amorphous InGaZnO4 of low density (5.53 g/cm³), In atom (bonded to 5 O; 3.99 Å from the defect) at an O vacancy (charge 0; the missing O was bonded to 1 In, 1 Ga and 2 Zn; nearest metals In at 1.9 Å, Zn at 2.0 Å, Zn at 2.2 Å, Ga at 2.3 Å and Zn at 3.6 Å) | HSE06 on r2SCAN geometries (remark: such values missed their lab check, which had only other elements; a learned potential made the glass) | quadrupole coupling C_Q of ¹¹⁵In: 94 MHz